{"compound": "LuIn(BO₃)₂", "space_group": "R3̄, no. 148", "method": "r2SCAN shifted to the HSE06 gap", "refractive index at 589 nm (across c)": 1.83, "refractive index at 589 nm (along c)": 1.76}
{"compound": "Y₂NiIrAl", "space_group": "Imm2, no. 44", "method": "r2SCAN", "field gradient Vzz (Al) [×10²¹ V/m²]": 3.31, "field gradient's asymmetry (Al)": 0.61, "quadrupole coupling size (Al) [MHz]": 11.7, "highest NQR line (Al) [MHz]": 3.31}